Calculated properties

With RPBE//rev-vdW-DF2, we obtain for COOH(ads) → CO(ads) + OH(ads) on mixed-terminated (Si/Ti) Ti5Si3(0001) (remark: not checked against measurements; the program warned about an electronic state) a reaction energy with each species adsorbed separately of -2.03 eV.
With HSE06-D3(BJ)//r2SCAN+rVV10, we obtain for the etch step (*NH)(*O)Si(OH)2 + H2O(g) → (*O)Si(OH)3 + *NH2 (H2O breaking the Si-N back bond, with a neighbouring group of the surface as the proton's relay; once the site has reacted with 1 H2O) on amorphous Si2N2O with NH2, OH and NH surface densities of 1.7, 3.4 and 3.4 nm⁻², respectively (initial d(Si-O) = 1.62, 1.63, 1.66 Å and d(Si-N) = 1.71 Å at the reacting Si, 1.71 Å bond broken, cell area 1.18 nm²) (remark: not checked against measurements; its edge-sharing tetrahedra may be unusually reactive; one patch of a glass that a learned potential made; one site of one small amorphous model; the surface is metastable, as it has a lower form) a ΔE (separated reactants → product) of 0.99 eV.
With r2SCAN+rVV10//rev-vdW-DF2, we obtain for Cl elimination from adsorbed SiClF2 to adsorbed SiF2 on Si-terminated ZrSi2(021) (lattice axes c < a < b) (remark: not checked against measurements) a reaction energy with each species adsorbed separately of -0.62 eV.
With rev-vdW-DF2, we obtain for Ru(C2H5)Cl3(ads) → RuCl3(ads) + C2H5(ads) on mixed-terminated (Al/Ru) RuAl(110) (remark: this method puts whole depositions too far uphill) a reaction energy with each species adsorbed separately of 0.34 eV.
With rev-vdW-DF2//r2SCAN+rVV10, we obtain for the etch step (*Ge)2(*SiH)Ge• + Br2(g) → (*Ge)2(*SiH)GeBr + Br(g) (the dangling bond taking Br from Br2) on H-terminated Si0.5Ge0.5(100)-(2×1) with one H per dimer atom (computational cell spanning 1.22 nm² in the surface plane) (remark: not checked against measurements; one random arrangement of the alloy; other bonds change too; the by-product is still bonded; without the halogen atom's spin-orbit coupling) a relative energy of the adsorbed product state (separated reactants = 0) of -2.21 eV.
Calculations on the decomposition of surface-bound Al(CH2CHCH2)Cl2 to surface-bound AlCl2 and CH2CHCH2 on aluminum-terminated Ni2Al3(10-11) with optB88-vdW//rev-vdW-DF2 (remark: this method puts whole depositions too far uphill) yield a reaction energy with each species adsorbed separately of -0.29 eV.
With optB88-vdW//rev-vdW-DF2, we obtain for Ir(CH2CHCHCH2)(ads) → Ir(CH2CHCHCH)(ads) + H(ads) on the Ir(100) surface (remark: this method puts whole depositions too far uphill) a reaction energy with each species adsorbed separately of -0.02 eV.
Calculations on the reaction In-O + HCl → In-Cl + H-O of one molecule with one In-O bond in amorphous InGaZnO4 (at one 2.09 Å bond picked as typical, with the attacked In bonded to 5 O, and the leaving O to 1 Ga, 1 Zn and 1 In at angles of 102° and 137° to the bond) with rev-vdW-DF2 on r2SCAN+rVV10 geometries (remark: the same calculation in r2SCAN+rVV10 missed its lab check on reaction energies; a learned potential made the glass; other bonds change too; the search is unsure in glasses with a metal; the molecule falls apart with no barrier; the attacked bond doesn't fully break) yield a ΔE_rxn (vs. free molecule + empty glass, negative = favourable) of 1.21 eV.
With optB88-vdW//rev-vdW-DF2, we obtain for the loss of one H atom from adsorbed CH3OH to the Ru(10-15) surface, leaving CH2OH* and H*, at a CO precoverage of 8.9 per nm² (1.35 nm² of surface per periodic cell) (remark: not checked against measurements; the search may have missed a lower arrangement of the layer) a reaction energy with each species adsorbed separately of 0.45 eV.
Calculations on the reaction Zr(CH3NCH2)(N(CH3)2)3* → Zr(N(CH3)2)3* + CH3NCH2* on Al-terminated D023-ZrAl3(110) with rev-vdW-DF2 (remark: this method puts whole depositions too far uphill) yield a reaction energy with each species adsorbed separately of 0.10 eV.
With optB88-vdW//rev-vdW-DF2, we obtain for *Hf(NH3)F3 → *Hf(NH3)F2 + *F on the Hf/N-terminated HfN(100) facet (remark: this method puts whole depositions too far uphill) a reaction energy with each species adsorbed separately of -0.01 eV.
Calculations on H2O2* + Cl* → OOH* + HCl* on Rh(111) (6.0 Cl/nm² precoverage) (1.01 nm² of surface per periodic cell) with RPBE//rev-vdW-DF2 (remark: not checked against measurements; an adsorbed state may be short-lived) yield a reaction energy with each species adsorbed separately of 0.96 eV.